First-principles data

- Li2AlSi (P63/mmc): a learned potential, which relaxed it where DFT didn't average atomic volume at the MLIP-relaxed geometry 16.12 Å³/atom, MLIP formation energy of the MLIP-relaxed structure -0.153 eV per atom, energy above hull (E_hull) from relaxation with only a machine learning interatomic potential 113 meV per atom
- HfNb2B2 (Cmmm): a learned potential, which relaxed it where DFT didn't average atomic volume at the MLIP-relaxed geometry 13.41 Å³/atom, MLIP formation energy of the MLIP-relaxed structure -0.614 eV per atom, energy above hull (E_hull) from relaxation with only a machine learning interatomic potential 67 meV per atom
- Tc4CoGe (P-6): a learned potential, which relaxed it where DFT didn't average atomic volume at the MLIP-relaxed geometry 13.54 Å³/atom, MLIP formation energy of the MLIP-relaxed structure 0.026 eV per atom, energy above hull (E_hull) from relaxation with only a machine learning interatomic potential 114 meV per atom
- LiMg3Al3Si2 (P-62m): a learned potential, which relaxed it where DFT didn't average atomic volume at the MLIP-relaxed geometry 17.51 Å³/atom, MLIP formation energy of the MLIP-relaxed structure -0.030 eV per atom, energy above hull (E_hull) from relaxation with only a machine learning interatomic potential 138 meV per atom